First-principles data

Crystal  Space group  Case  Functional  Remark  Ionization potential [eV]  experimental value
Cu3AgO2(0001)  R-3m  thickness t = 6.2 Å  PBE  -  5.45  -
tetragonal hafnium oxide(100)  -  thickness t = 8.8 Å  r2SCAN  -  5.29  -
InYTeSe(11-20)  R3m  thickness t = 6.3 Å  HSE06  -  4.58  -
ordered Si0.5Ge0.25Sn0.25(11-20)  R3m  6.1 Å thick hydrogen-passivated film  PBEsol  -  4.73  -
wurtzite aluminum antimonide(11-20)  -  thickness t = 4.4 Å  PBE  -  5.31  AlSb (phase not stated): ionisation energy = 5.22 eV (photothreshold)
wurtzite aluminum nitride(10-10)  P63mc  thickness t = 13.5 Å  r2SCAN+D3(BJ)  -  5.86  AlN (P63mc): ionisation energy = 9.5 eV (air-exposed epitaxial film, unchanged after sputter and anneal, synchrotron ARUPS)
ordered In0.5Ga0.5S0.5Se0.5  R3m  freestanding sheet, thickness of 2 layers  PBE+D3(BJ)  doubtful  6.17  -
wurtzite aluminum phosphide(10-10)  P63mc  thickness t = 13.5 Å  MS2  -  5.97  -
ordered Si0.5Ge0.5(11-20)  R-3m  7.9 Å thick hydrogen-passivated film  PW91  -  4.68  -
CoTiO3  R-3  (0001) surface, 9.3 Å film  r2SCAN  -  4.52  -
WTiO5(100)  Pmn21  thickness t = 7.6 Å  HSE03  -  7.88  -
SnGe3Te4  Cm  (010) surface, 6.3 Å film  PBEsol  -  4.67  -
W2SSe3  P2/m  sheet, 2 layers  PBE  -  4.71  -
Cu3AuOS(11-20)  R3m  thickness t = 6.6 Å  PBE  -  5.19  -
Cd2MgSeTe2(010)  Cm  thickness t = 6.7 Å  HSE06@PBE  -  6.04  -
chalcopyrite lithium indium telluride(110)  I-42d  thickness t = 11.5 Å  SCAN  -  5.86  -